We ran r2SCAN on an O atom (bonded to 1 Ga and 2 Zn; 3.01 Å from the defect) at interstitial H (charge -1; as H on metal; nearest metals Ga at 1.6 Å, Zn at 2.0 Å, Ga at 3.1 Å, Zn at 3.1 Å and Zn at 3.2 Å) in amorphous Ga-Zn oxide (Ga:Zn = 5:1) (remark: not checked against measurements; a learned potential made the glass; usually not the lowest form at this charge; includes a lasting rearrangement of the glass; without the cell's charged background, about 0.2 eV higher per unit of positive charge; with the core hole its sign may differ) and found that its O 1s BE shift (initial state only) vs. mean O BE of the defect-free film is -0.55 eV and its defect-induced initial-state shift in the O 1s binding energy of the same atom is 0.01 eV.